compound & symmetry & measured & functional & result \\
\hline
LiI & P-3m1 & LiI (Fm-3m): formation enthalpy -1.41 eV/atom (single crystal, 298 K) & r2SCAN+rVV10 & E_f -1.34 eV/atom \\
Y2Mg7S10 & C2/m & - & HSE06 hybrid DFT & calculated direct gap Eg^dir 3.48 eV; crystal density 2.98 g/cm3 \\